First-principles data

Crystal, System, Theory, Remark, Result
gas-phase reaction Hf(CH3O)(MeCp)2(CH3) + B(OH)(OSiH3)2 → Hf(OB(OSiH3)2)(CH3O)(MeCp)(CH3) + MeCpH, second reactant: a molecular model of boron's hydroxyl; surface modeled: silica; MeCpH: 1-methylcyclopentadiene, ωB97X-D3(BJ), -, "Δ‡S at 298 K and 1 bar (singlet PES, referenced to separated reactants) -207.1 J/(mol K); ΔE_ZPE (singlet TS minus separated reactants) -11.3 kJ mol⁻¹"
V_N near the interfaces of SiO2 on polar-terminated GaN, "3.9 Å into GaN from interface 1, Ga-polarity (0001) face of GaN touching SiO2, 4 bonds to Ga", TASK, one site in one model; not converged with the cell's size; the same calculation in HSE06 missed its lab check, "effective electron correlation energy, U_eff, of the defect in charge state +2 -0.16 eV"
amorphous In-Ga-Zn oxide (In:Ga:Zn = 2:1:2), "O atom (neighbours Ga at 1.88 Å (which has 4 O), Zn at 2.07 Å (4 O), In at 2.25 Å (6 O), In at 2.37 Å (5 O); 2.31 Å from the defect) at an O vacancy (charge +2; the missing O was bonded to 2 In and 1 Zn; nearest metals In at 2.1 Å, In at 2.4 Å, Zn at 2.7 Å, Ga at 3.1 Å and Zn at 3.4 Å)", r2SCAN, "not checked against measurements; a learned potential made the glass; without the cell's charged background, about 0.2 eV higher per unit of positive charge; with the core hole its sign may differ", initial-state O 1s core-level shift (CLS) from the mean O binding energy in the defect-free film 0.69 eV; initial-state oxygen 1s core-electron binding energy minus that of the same atom without the defect 1.19 eV
O-decorated bcc Mo(110)/fcc Cu(111) interface (28.4 O atoms per nm²), "bottom-to-top order, 11:14 surface-cell match, maximum strain 1.7%, 4° twist between close-packed rows of successive crystals", r2SCAN + Landauer transport, this method missed its lab check on sharp joins of pure metals; an idealized interface, resistance-area product 6.99 fΩ m²; mean electron reflection probability for incidence from the lower Mo 89.0 %; R̄ (incident from top Cu) 88.6 %; Landauer conductance divided by cross-sectional area 0.1270 ×10¹⁵ S/m²
"dissociative electron ionisation of an isolated GaBr molecule into Ga⁺, neutral Br and 2 outgoing electrons", -, B2GP-PLYP-D3(BJ)//ωB97X-D3(BJ), not checked against measurements, minimum energy thermochemically required for the reaction at 0 K 10.13 eV
the aqueous cleavage of the Si-O bond of SiH3-OSiH3 (a cluster model of hydrogen silsesquioxane) by acid hydrolysis with H3O⁺, "3 further explicit waters, etchant at 1 mol/L, associative path", ωB97M-V/C-PCM//B3LYP-D4, "this method missed its lab check; the change with temperature is unreliable; probably too high, as the hydronium must stay beside the bond", log10 of the reaction rate per bond in 1/s from the Eyring equation at 80 °C with 1 M etchant -0.6; log10 of the reaction rate per bond in 1/s from the Eyring equation at 160 °C with 1 M etchant 0.5
low-density amorphous InGaZnO4 (4.75 g/cm³), "O atom (bonded to 1 In and 2 Ga; 3.09 Å from the defect) at an O vacancy (charge +2; the missing O was bonded to 1 In and 2 Ga; nearest metals Ga at 1.9 Å, Ga at 2.0 Å, In at 2.4 Å, Ga at 3.3 Å and Ga at 3.5 Å)", HSE06 on r2SCAN geometries, such values missed their lab check; a learned potential made the glass, ¹⁷O QCC (C_Q) 6.37 MHz
"near-interface Si dangling bond backed by three Si, HfO2 on Si(001)", "0.6 Å into the Si from interface 1, the upper (001) face of Si against HfO2, total charge 0, reaction: Si• + H2 → Si-H + H", RPBE, "one path at one site in one model; the released atom ends up bonded, not free; the same calculation in HSE06 missed its lab check", "relative energy of the initial state (zero: separated neutral dangling bond and H2 gas molecule) 0.63 eV; E_TS − E(DB⁰) − E(H2, gas) 1.65 eV; relative energy of the final state (zero: separated neutral dangling bond and H2 gas molecule) 0.90 eV; ΔE of reaction, isolated reactants to isolated products 1.51 eV"
a Si dangling bond (backed by two O and one Si) near the interface of SiO2 on Si(110), "1.4 Å into the amorphous SiO2 from interface 1, total charge 0, reaction: Si-H + H2O → Si-OH + H2", HISS + transition-state theory with a kT/h prefactor, one path at one site in one model; the products have a lower arrangement; not checked against measurements, zero-point-corrected log10 of the reverse reaction rate in s⁻¹ at 125 °C -12.0; zero-point-corrected log10 of the reverse reaction rate in s⁻¹ at 400 °C -1.6
free-electron attachment to gas-phase C(OH) producing the atomic carbon anion and neutral OH, -, PBE0-D3(BJ)//ωB97X-D3(BJ), not checked against measurements, minimum energy thermochemically required for the reaction at 0 K 4.23 eV
gas-phase silylation reaction WOCl4 + Si2H6 → WO(SiH3)Cl3 + SiH3Cl, -, r2SCAN-D4 on a saddle from the learned potential OrbMol-v2, not checked against measurements; DFT didn't confirm this saddle, singlet TS electronic energy with respect to the isolated reactants 113.8 kJ mol⁻¹
the reaction BHOC(CF3)(CHC(CF3)(O))* → BOC(CF3)(CHC(CF3)(O))* + H* on Rh(211), -, optB88-vdW//rev-vdW-DF2, the same calculation in rev-vdW-DF2 missed its lab check, "E_TS − E_IS, with the adsorbed reactant as initial state 0.10 eV"